First-principles data

compound & symmetry & theory & result \\
\hline
MgBr6 & P-1 & r²SCAN+rVV10 shifted to the HSE06 gap & n(0) 2.30; ε$_{∞}$ 5.31; RI at 589 nm 2.59; birefringence in the long-wavelength limit 1.421; refractive-index anisotropy at 589 nm 1.972; lowest photon energy with direct absorption coefficient α$_{dir}$ ≥ 1 μm⁻¹ 2.63 eV \\
Mo3Te4S2 & P3m1 & r²SCAN+rVV10 & total DOS at the Fermi energy calculated with SOC 0.13 per eV per atom \\
Na$_{2}$Ni$_{2}$Se$_{4}$U & P-1, no. 2 & r²SCAN & 3d-projected local density of states at the Fermi level per eV per nickel atom 0.58; 6d-projected local density of states at the Fermi level per eV per uranium atom 0.13; 5f-projected local density of states at the Fermi level per eV per uranium atom 0.81; 4p-projected local density of states at the Fermi level per eV per selenium atom 0.055 \\
CaNiO$_{8}$Sc$_{4}$ & R3m, no. 160 & r²SCAN+U & Néel point 11 K; mean-field transition temperature T$_{MF}$ 15 K; Curie–Weiss θ -15 K; energy width of the spin-wave spectrum 3.8 meV; largest spin-wave velocity 2.9 km s⁻¹; lowest spin-wave speed c$_{min}$ 1.5 km s⁻¹ \\
bismuth scandate (BiScO$_{3}$) & P2$_{1}$/c, no. 14 & r²SCAN & bulk modulus 82 GPa \\
C8H5ClN2O6 & P-1 & r²SCAN+rVV10 & ⟨q$_{Bader}$⟩(C) 0.36 e; ⟨q$_{Bader}$⟩(H) 0.11 e; ⟨q$_{Bader}$⟩(O) -0.70 e; ⟨q$_{Bader}$⟩(N) 0.42 e; ⟨q$_{Bader}$⟩(Cl) -0.13 e \\
AsLaPRh$_{2}$ & P4/nmm, no. 129 & r²SCAN & formation enthalpy -1.13 eV atom⁻¹ \\
Au$_{15}$In$_{2}$Y$_{2}$ & R-3m, no. 166 & r²SCAN & total DOS at the Fermi energy calculated with SOC 0.33 per eV per atom \\